Calculated properties

Task: estimate the PBEsol (partly with r2SCAN force constants) + T-matrix and Boltzmann transport result for aluminum vacancies in zinc-blende AlAs (F$\bar{4}$3m, cubic) (charge state -3, free-carrier scattering neglected, defect concentration 1 × 10²⁰ cm⁻³) (remark: the same calculation in r2SCAN missed its lab check on dopants that give free carriers; the defect's scattering is probably a little low; the change in the bonds probably reaches beyond the atoms calculated; a lower structure may have been missed; this charge state may not be the stable one).
Answer: mean defect scattering rate of 0.5 THz phonons 0.096 ns⁻¹, mean defect scattering rate of 1 THz phonons 1.9 ns⁻¹, mean defect scattering rate of 1.5 THz phonons 14 ns⁻¹, mean defect scattering rate of 2 THz phonons 72 ns⁻¹, mean defect scattering rate of 3 THz phonons 88 ns⁻¹ and mean defect scattering rate of 4 THz phonons 84 ns⁻¹

Task: estimate the r2SCAN result for a substitutional S impurity at the N site in beta-Si$_3$N$_4$ (P6$_3$/m, hexagonal) (N site with Si coordination number 3 and average bond distance 1.73 Å, supercell moment 0 μB for charge +1, 1 μB for charge 0) (remark: one charge is never the lowest (negative U); one vibration describes it poorly; such values missed their lab check).
Answer: Huang-Rhys parameter for charge state +1, from the relaxed geometry of charge state 0 55, effective harmonic phonon energy of the q = +1 potential energy curve in the +1/0 configuration coordinate diagram 46 meV, effective harmonic phonon energy of the q = 0 potential energy curve in the +1/0 configuration coordinate diagram 35 meV and luminescence band width at 0 K for capture of a hole by the defect with charge 0 0.57 eV